Computed values

formula; space group; case; functional; T_N (linear response) [K]
Rb2CoPtCl6; P4/mmm; -; r2SCAN linear response, Monte Carlo; 431
SrOs2O6; P-31m; -; r2SCAN linear response, Monte Carlo; 365
RbKPd2F6; Pmma; -; r2SCAN linear response, Monte Carlo; 781
SrSmFeO4; I4mm; -; r2SCAN linear response, Monte Carlo; 401
Rb3CrI5Cl; Amm2; transition: Néel; PBE+U linear response, Monte Carlo; 64
RbCoO2; I-42d; -; r2SCAN linear response, Monte Carlo; 800
Li2ReO3; P4/mmm; transition: Néel; PBE linear response, Monte Carlo; 1010
K2NiMnCl6; P4/m; transition: Néel; PBE+U linear response, Monte Carlo; 164